{"compound": "α-cristobalite SiO2(101) with 4.9 single silanols per nm²", "system": "band of the B-O stretch of O bonded to B and Hf (mixed with the B-O stretch of O bonded to B and Si; one mode per cell) at the reacting site after the step B-O-H* + Hf(NMe2)4 → B-O-Hf(NMe2)3* + HNMe2 (earlier: BCl3 binds at O-H and loses Cl as HCl, then H2O replaces the grafted group's Cl with OH, releasing HCl (twice)), 1.6 nm² cell", "method": "rev-vdW-DF2", "remark": "the product may have lower forms", "mean bond distance of the stretching bonds [Å]": 1.356}
{"compound": "hydroxylated α-Al2O3(0001), with 15.3 bridging OH per nm²", "system": "band of the C-C stretch of CH bonded to two C and Ru (one mode per cell) at the reacting site after the step O-H* + RuCp2 → O-Ru(C5H5)* + CpH, 1.4 nm² cell", "method": "PBEsol", "remark": "the product may have lower forms", "mean bond distance of the stretching bonds [Å]": 1.440}
{"compound": "bare Ru(0001)", "system": "band of the antisymmetric C-H stretch of CH3 bonded to Si (2 modes per cell) at the reacting site after the step SiHMe3 → SiMe3* + H*, 1.0 nm² cell", "method": "rev-vdW-DF2", "remark": "the product may have lower forms", "mean bond distance of the stretching bonds [Å]": 1.102}
{"compound": "clean Si(001)-2×1, with its top two layers of Ge", "system": "band of the As-H stretch of AsH2 bonded to Ge (2 modes per cell) at the reacting site after the step AsH3(g) → AsH2* + H* (at the two atoms of one dimer (bare Ge and bare Ge)), simulation cell of 2.4 nm²", "method": "r2SCAN+rVV10", "remark": "the product may have lower forms", "mean bond distance of the stretching bonds [Å]": 1.525, "Cartesian interatomic force constant along the bond [eV/Å²]": 16.3}
{"compound": "pristine β-Si3N4(0001)", "system": "band of the N-C stretch of CH2 bonded to C and N (the 4th highest in wavenumber of 4 such; one mode per cell) at the reacting site after the step Hf(NEtMe)4 → Hf(NEtMe)3* + NEtMe*, simulation cell of 1.5 nm²", "method": "rev-vdW-DF2", "remark": "the product may have lower forms", "mean bond distance of the stretching bonds [Å]": 1.513}